PBEsol on HSE06 geometries run on ferroelectric orthorhombic HfO2, oxygen-site vacancy, charge -1, spin 1/2, on the O site with 4 Hf at a mean 2.18 Å, about C1 symmetry, nucleus: Hf with 7 O at 2.03 to 2.26 Å, 5.86 Å from the atom with the most spin (remark: the electron may be partly the host's own) finished: net unpaired spin inside the atomic Voronoi polyhedron = 0.004 electrons
HSE06 run on zinc-blende Si0.5Ge0.5, complex formed by hydrogen at an interstitial site and a boron-on-germanium substitution, an ordered alloy, charge -1, spin 1/2, about C3v symmetry, nucleus: Ge with 4 Si at 2.40 to 2.41 Å, 5.87 Å from the atom with the most spin, mean of 3 alike (remark: this charge is never the stable one; probably depends on the cell's size) finished: net unpaired spin inside the atomic Voronoi polyhedron = 0.016 electrons, s-projected spin magnetization within the atom's PAW sphere = 0.006 electrons, l = 1 component of the spin population in the atom's PAW sphere = 0.005 electrons
r²SCAN on HSE06 geometries run on Si-I, substitutional copper atom, charge +1, spin 1, about C3v symmetry, nucleus: Cu with 4 Si at 2.35 to 2.42 Å, part of the defect and with the most spin (remark: the ground state is unsure) finished: net unpaired spin inside the atomic Voronoi polyhedron = 0.339 electrons
DD-PBE0 on HSE06 geometries run on 4H-SiC, complex formed by a carbon interstitial and a phosphorus-on-silicon substitution, 4H polytype, charge 0, spin 1/2, on the hexagonal site of Si, about Cs symmetry, nucleus: Si with 4 C at 1.83 to 1.89 Å, 3.62 Å from the atom with the most spin, mean of 2 alike finished: net unpaired spin inside the atomic Voronoi polyhedron = 0.004 electrons
DD-PBE0 on HSE06 geometries run on Si2N2O (space group Cmc21), C on N's site next to a vacancy of N, charge +3, spin 1/2, about C1 symmetry, nucleus: Si with 1 O at 1.61 Å and 3 N at 1.71 to 1.74 Å, 4.43 Å from the atom with the most spin finished: net unpaired spin inside the atomic Voronoi polyhedron = 0.002 electrons
HSE06 run on α-quartz SiO2 (space group P3221), N on O's site next to interstitial H, charge -1, spin 1/2, about C1 symmetry, nucleus: Si with 4 O at 1.59 to 1.62 Å, 3.85 Å from the atom with the most spin (remark: this charge is never the stable one) finished: net unpaired spin inside the atomic Voronoi polyhedron = 0.013 electrons, s-projected spin magnetization within the atom's PAW sphere = 0.006 electrons, l = 1 component of the spin population in the atom's PAW sphere = 0.005 electrons, d contribution to the site's PAW-sphere spin magnetisation = 0.001 electrons
DD-PBE0 on HSE06 geometries run on β-Si3N4 (space group P63/m), tantalum at an interstitial site, charge +2, spin 3/2, about S6 symmetry, nucleus: Si with 4 N at 1.72 to 1.79 Å, 3.47 Å from the atom with the most spin, mean of 6 alike finished: net unpaired spin inside the atomic Voronoi polyhedron = 0.008 electrons
PBEsol on HSE06 geometries run on diamond-cubic Ge, complex formed by a single vacancy and a single vacancy, at the measured lattice, charge -1, spin 1/2, about Cs symmetry, nucleus: Ge with 4 Ge at 2.45 to 2.50 Å, 4.48 Å from the atom with the most spin, mean of 2 alike (remark: this charge is never the stable one; another electronic state than HSE06's; may be spin-contaminated) finished: net unpaired spin inside the atomic Voronoi polyhedron = 0.009 electrons
PBEsol on HSE06 geometries run on ZnGaInO4 (space group P2/m), complex formed by a nitrogen-on-oxygen substitution and a fluorine-on-oxygen substitution, Ga and Zn ordered in rows, charge +1, spin 1/2, on the O site with 2 Ga and 2 Zn at a mean 2.03 Å and the O site with 3 In and 1 Zn at a mean 2.12 Å, about Cs symmetry, nucleus: F with 1 Zn at 2.20 Å and 3 In at 2.29 to 2.30 Å, part of the defect, 2.86 Å from the atom with the most spin finished: net unpaired spin inside the atomic Voronoi polyhedron = 0.008 electrons
DD-PBE0 on HSE06 geometries run on m-ZrO2, oxygen-site vacancy, charge -1, spin 1/2, on the O site with 4 Zr at a mean 2.21 Å, about C1 symmetry, nucleus: Zr with 6 O at 2.11 to 2.22 Å, 3.31 Å from the atom with the most spin finished: net unpaired spin inside the atomic Voronoi polyhedron = 0.188 electrons
DD-PBE0 on HSE06 geometries run on zinc-blende GaP (space group F-43m), oxygen-on-phosphorus substitution, charge 0, spin 1/2, about C3v symmetry, nucleus: Ga with 3 P at 2.36 Å, with the most spin finished: net unpaired spin inside the atomic Voronoi polyhedron = 0.349 electrons
PBEsol on HSE06 geometries run on wurtzite GaN (space group P63mc), Ti on Ga's site, charge 0, spin 1/2, about Cs symmetry, nucleus: Ti with 4 N at 1.99 to 2.04 Å, part of the defect and with the most spin finished: net unpaired spin inside the atomic Voronoi polyhedron = 0.621 electrons